DFT results

r2SCAN predicts that a sheet of MgCl2 (+0.5% biaxial strain in its plane) has a lowest zone-centre optic mode frequency (negative when imaginary) of 157.7 1/cm.

SevenNet-0 (machine-learned potential) predicts that LiCoN (lithium cobalt nitride) [#31] has a lowest zone-centre optic mode frequency (negative when imaginary) of 114.7 1/cm.

PBEsol gives AuGaS$_2$ (gold gallium sulfide) [#84] a lowest zone-centre optic mode frequency (negative when imaginary) of 49.08 1/cm, a mean electronic dielectric constant ε$_∞$ of 4.662, a long-wavelength index of refraction (isotropic average) of 2.159 and a n$_e$ − n$_o$ of 0.116.

PET-OMat-S (machine-learned potential) predicts that the Cr-Pt-Pd compound CrPtPd$_6$ [#123] has a lowest zone-centre optic mode frequency (negative when imaginary) of 79.28 1/cm.

r2SCAN predicts that Ti$_2$ReIr$_2$CoAl$_2$ [#115] has a lowest zone-centre optic mode frequency (negative when imaginary) of 123.6 1/cm.

LDA predicts that the W-Fe-Ni compound WFe$_2$Ni [#123] (remark: doubtful) has a lowest zone-centre optic mode frequency (negative when imaginary) of 150.2 1/cm.

r2SCAN predicts that Rh3Co2 [Cmmm] (remark: doubtful) has a lowest zone-centre optic mode frequency (negative when imaginary) of 91.76 1/cm.

PBEsol predicts that the Ca-Pb compound CaPb$_3$ [#221] has a lowest zone-centre optic mode frequency (negative when imaginary) of 42.40 1/cm.

PET-MAD-S 1.6 (machine-learned potential) predicts that CaCuAs (calcium copper arsenide) [#109] has a lowest zone-centre optic mode frequency (negative when imaginary) of 87.92 1/cm.

PET-MAD-S 1.6 (machine-learned potential) predicts that HgSnGePAs [#6] has a lowest zone-centre optic mode frequency (negative when imaginary) of 32.24 1/cm.

MACE-MPA-0 (machine-learned potential) gives PbCd$_4$SSe$_4$ [#160] a lowest zone-centre optic mode frequency (negative when imaginary) of -40.98 1/cm.

PET-OMat-S (machine-learned potential) gives CoPd$_3$Ge$_2$Si$_2$ [#99] a lowest zone-centre optic mode frequency (negative when imaginary) of 74.74 1/cm.

PBEsol gives H$_4$MnP$_3$NS$_6$ [#146] a lowest zone-centre optic mode frequency (negative when imaginary) of 86.83 1/cm.

MACE-MPA-0 (machine-learned potential) predicts that Nb$_2$V$_2$C$_3$ (niobium vanadium carbide) [#12] has a lowest zone-centre optic mode frequency (negative when imaginary) of 174.4 1/cm.

PBEsol gives Mg2Pt5P2 [P4/mmm] a lowest zone-centre optic mode frequency (negative when imaginary) of 61.50 1/cm.

PBEsol predicts that cobaltic oxide (Co$_2$O$_3$) [#206] (at the lattice parameters of Mn$_2$O$_3$) has a lowest zone-centre optic mode frequency (negative when imaginary) of 17.90 1/cm.

PET-OMat-S (machine-learned potential) predicts that In4AlNSb4 [R3m] has a lowest zone-centre optic mode frequency (negative when imaginary) of -205.3 1/cm.

PBEsol predicts that NiCuAl2 [Cmme] has a lowest zone-centre optic mode frequency (negative when imaginary) of 109.9 1/cm.

MACE-MPA-0 (machine-learned potential) gives Rh2CoPtAl4 [R-3m] a lowest zone-centre optic mode frequency (negative when imaginary) of 101.7 1/cm.

PBEsol gives the Ta-Cu-Ni compound Ta$_{12}$Cu$_3$Ni [#139] a lowest zone-centre optic mode frequency (negative when imaginary) of 13.46 1/cm.

SevenNet-0 (machine-learned potential) gives Ir2CuAl4 [R-3m] a lowest zone-centre optic mode frequency (negative when imaginary) of 62.29 1/cm.

PET-OMat-S+D3(BJ) (machine-learned potential) gives CH6BF4N3 [R3m] (at 1 GPa) a lowest zone-centre optic mode frequency (negative when imaginary) of 72.59 1/cm.

SevenNet-0 (machine-learned potential) gives Pb$_2$AuCuS$_2$F$_2$ [#115] a lowest zone-centre optic mode frequency (negative when imaginary) of -139.6 1/cm.

SOGGA predicts that Li$_2$InGaSe$_4$ (lithium indium gallium selenide) [#121] has a lowest zone-centre optic mode frequency (negative when imaginary) of 46.15 1/cm.

PBEsol gives the Mg-Zn-Al compound Mg$_2$ZnAl [#99] a lowest zone-centre optic mode frequency (negative when imaginary) of 116.0 1/cm.

PBEsol predicts that Mg$_2$Zn$_3$S$_4$Te [#160] has a lowest zone-centre optic mode frequency (negative when imaginary) of 22.82 1/cm, a threshold energy for strong absorption (10 per micrometer) of 3.279 eV, a 589 nm reflectivity of 21.91 %, a n at 589 nm of 2.758, a k (589 nm) of 0.068 and a n at 193 nm of 2.140.

AM05 gives CsRbH$_2$ (cesium rubidium hydride) [#123] a lowest zone-centre optic mode frequency (negative when imaginary) of 25.28 1/cm.

SevenNet-l3i5 (machine-learned potential) predicts that Cs$_2$LiCoF$_6$ (cesium lithium cobalt fluoride) [#164] has a lowest zone-centre optic mode frequency (negative when imaginary) of 37.51 1/cm.

PBEsol gives IGZO (InGaZnO$_4$) [#160] a lowest zone-centre optic mode frequency (negative when imaginary) of 86.61 1/cm.

PET-OMat-S (machine-learned potential) gives LaPd4Al [Cmmm] a lowest zone-centre optic mode frequency (negative when imaginary) of 60.12 1/cm.

PET-OMat-S (machine-learned potential) gives Pb$_4$HgSTe$_4$ [#107] a lowest zone-centre optic mode frequency (negative when imaginary) of -85.72 1/cm.

MACE-MPA-0 (machine-learned potential) predicts that AgCu$_2$AsSO$_3$ [#8] has a lowest zone-centre optic mode frequency (negative when imaginary) of 31.20 1/cm.